orthorhombic PtSi(100) surface (8.4-Å-thick slab) was studied in DFT-PBEsol, where its work function equals 5.02 eV. When PtSi (Pnma) is measured, the work function is 5.4 eV (300 K).
RuNiAl2(110) surface (space group P4/mmm) (6.3-Å-thick slab) was studied in DFT-PBEsol, where its work function equals 4.86 eV.
A two-dimensional crystal of SnZnSe2 (space group R3m) (4-layer stack) was studied in PBE+D3(BJ) (remark: doubtful), where its work function equals 6.08 eV.
Within DFT-PBEsol, Ta3CN2(010) surface (space group Amm2) (18.3-Å-thick slab) is found to have a work function of 4.48 eV.
HfZr2N3(10-10) surface (space group P-3m1) (8.3-Å-thick slab) was studied in DFT-PBEsol, where its work function equals 3.82 eV.
The (110) surface of MnNi2 (space group I4/mmm) (9.3 Å film) was studied in DFT-PBE, where its work function equals 4.43 eV.
A thin (10-10)-oriented layer of Pd (approximately 9 Å thick, with Rh on the outermost Pd sites) was studied in DFT-PBEsol, where its work function equals 5.43 eV.
NbCu(10-10) surface (space group P6_3/mmc) (13.8-Å-thick slab) was studied in DFT-PBEsol, where its work function equals 4.80 eV.
RuFe2Ni(110) surface (space group P4/mmm) (8.4-Å-thick slab) was studied in DFT (r2SCAN), where its work function equals 4.77 eV.
Within DFT-PBEsol, a thin (001)-oriented layer of CuAuSn (approximately 13 Å thick, with Pb on the outermost Sn sites) (remark: doubtful) is found to have a work function of 4.22 eV.
Within DFT (r2SCAN), Ni2AsSb(11-20) surface (space group P-6m2) (3.8-Å-thick slab) is found to have a work function of 4.55 eV.
WTiSi2(100) surface (space group Imm2) (7.7-Å-thick slab) was studied in DFT-PBEsol, where its work function equals 4.00 eV.
Within rev-vdW-DF2, η-AuSn4(001) surface (space group Ccce) (13.3-Å-thick slab) is found to have a work function of 4.43 eV.
Within DFT (LDA), Te(100) surface (space group Cmmm) (9.0-Å-thick slab) (remark: doubtful) is found to have a work function of 4.91 eV. In the lab, Te (P3121) shows a work function of 4.73 eV (thermal work function).
Within DFT-PBE, HfZrSe4(11-20) surface (space group R-3m) (7.4-Å-thick slab) is found to have a work function of 4.70 eV.
Within DFT (LDA), the (100) surface of monoclinic CoGe (space group C2/m) (11.4 Å film) is found to have a work function of 4.47 eV.
TiNbO4(100) surface (space group I-4m2) (7.8-Å-thick slab) was studied in BLYP, where its work function equals 3.44 eV.
Within DFT-PBE, NbWSi4(100) surface (space group C2/m) (4.0-Å-thick slab) is found to have a work function of 4.42 eV.
Within DFT-PBEsol, Cu2As(100) surface (space group P4/nmm) (7.5-Å-thick slab) is found to have a work function of 4.90 eV.
Within DFT-PBE, RuCuAl4(11-20) surface (space group R-3m) (8.2-Å-thick slab) is found to have a work function of 4.41 eV.
Within DFT (LDA), a thin (110)-oriented layer of IrAl (thickness ≈ 11 Å) is found to have a work function of 5.48 eV.
A two-dimensional crystal of PdTaNbS6 was studied in DFT-PBE, where its work function equals 5.60 eV.
Pd2GeSi(100) surface (space group Pmn2_1) (7.0-Å-thick slab) was studied in DFT-PBE, where its work function equals 4.55 eV.
Within optB88-vdW, a (001) film of Pt2GeSi (about 7 Å thick (on the ordered crystal's own axes)) is found to have a work function of 5.00 eV.
NiFe(100) surface (space group C2) (8.1-Å-thick slab) was studied in DFT-PBEsol, where its work function equals 5.07 eV.
Within DFT-PBEsol, the (11-20) surface of TiNbC2 (space group R-3m) (7.7 Å film) is found to have a work function of 3.90 eV.
Within WC, a (100) film of CaPd2As2 (about 9 Å thick (on the ordered crystal's own axes), with Sb for the outermost As) is found to have a work function of 4.11 eV.
Within DFT-PBEsol, HfNb3Ti2C6(100) surface (space group C2/m) (13.3-Å-thick slab) is found to have a work function of 3.89 eV.
Within r2SCAN+rVV10, a thin (010)-oriented layer of TiAl2 (thickness ≈ 12 Å) is found to have a work function of 4.39 eV.
Zr2Si(101) surface (space group I4/mcm) (8.2-Å-thick slab) was studied in DFT-PBE, where its work function equals 2.87 eV.
Li3Mg2(001) surface (space group C2/m) (8.9-Å-thick slab) was studied in RPBE, where its work function equals 3.01 eV.
Within DFT (LDA), TaNbBi2(010) surface (space group Imm2) (3.9-Å-thick slab) is found to have a work function of 4.81 eV.